{"compound": "zinc blende ZnSe", "space_group": "F-43m, no. 216", "system": "biaxially strained by -2% in the (111) plane", "method": "Stillinger-Weber (force field)", "E_strained − E_unstrained [meV/atom]": 6.346, "average in-plane stress (tensile positive) [GPa]": -2.326}
{"compound": "AlBPSb", "space_group": "P3m1, no. 156", "system": "+0.8% [0001] uniaxial strain", "method": "PBEsol+SOC", "E_strained − E_unstrained [meV/atom]": 0.797, "uniaxial stress (+ tensile, − compressive) [GPa]": 1.679}
{"compound": "beta-cristobalite silica", "space_group": "I-42d, no. 122", "system": "under biaxial strain of -4.5% in the (110) plane, other dimensions fixed", "method": "r2SCAN", "E_strained − E_unstrained [meV/atom]": 18.95, "average in-plane stress (tensile positive) [GPa]": -4.320}
{"compound": "wurtzite indium nitride", "system": "under biaxial strain of +3.6% in the (0001) plane, other dimensions fixed", "method": "PET-OMat-S (machine-learned potential)", "E_strained − E_unstrained [meV/atom]": 34.13, "average in-plane stress (tensile positive) [GPa]": 8.755}
{"compound": "chalcopyrite NaPN2", "space_group": "I-42d", "system": "+4.5% biaxial strain in the (001) plane", "method": "PBEsol", "E_strained − E_unstrained [meV/atom]": 27.30, "average in-plane stress (tensile positive) [GPa]": 8.850}
{"compound": "GaAl2P2As", "space_group": "P3m1, no. 156", "system": "biaxially strained by +1% in the (0001) plane", "method": "GFN1-xTB (tight binding)", "E_strained − E_unstrained [meV/atom]": 1.767, "average in-plane stress (tensile positive) [GPa]": 1.294}
{"compound": "fluorite cadmium fluoride", "system": "biaxially strained by +1.6% in the (001) plane", "method": "r2SCAN", "E_strained − E_unstrained [meV/atom]": 3.672, "average in-plane stress (tensile positive) [GPa]": 3.185}
{"compound": "3C-silicon carbide", "space_group": "F-43m, no. 216", "system": "biaxially strained by -2.4% in the (001) plane", "method": "LDA", "E_strained − E_unstrained [meV/atom]": 17.06, "average in-plane stress (tensile positive) [GPa]": -11.64}